L10 CoPt (space group P4/mmm), Au substituting for Co, 1 in 16; DFT-PBEsol; density of states within about 0.4 eV of the Fermi level: 1.145 states/eV per atom; spin polarisation near the Fermi level: -54.90 %; net spin moment of the cell: 34.48 μB; largest spin moment on one atom: 1.932 μB
La6Cu3Zn10In2Ga9 (space group P1), middle pair; DFT-PBEsol (remark: doubtful: the average over energy may be far from the value at the Fermi level itself, and can even change the other way); density of states within about 0.4 eV of the Fermi level: 0.392 states/eV per atom
SrAuAg (space group Pnma), La substituting for Sr (LaSr), 1 in 8; MS1; density of states within about 0.4 eV of the Fermi level: 0.404 states/eV per atom
Ba2SrAu3O6 (space group C2/m); hybrid DFT (HSE06) (remark: doubtful: the cells may differ in a second way, such as a distortion that only some of them made, so their differences needn't come from the stated change); density of states within about 0.4 eV of the Fermi level: 0.733 states/eV per atom; energy of mixing from BaAuO2 and SrAuO2 in the R-3m structure: -13.87 meV/atom
Ca2Zn7In (space group C222), Cd substituting for Zn (site 3 of 5), 1 in 21; HSE12s; density of states within about 0.4 eV of the Fermi level: 0.367 states/eV per atom
CaYPd4Ga2 (space group P-6m2), neutral antisite Y on the Ga sublattice (YGa), 32-atom cell; LAK; density of states within about 0.4 eV of the Fermi level: 0.475 states/eV per atom
BaMg8Al4 (space group I4/mmm), Au substituting for Mg (AuMg) (10-fold site), 1 in 32; DFT (LDA); density of states within about 0.4 eV of the Fermi level: 0.405 states/eV per atom
MoNiAl10 (space group R-3), Mn substituting for Ni (MnNi), 1 in 4; hybrid DFT (HSE06); density of states within about 0.4 eV of the Fermi level: 0.351 states/eV per atom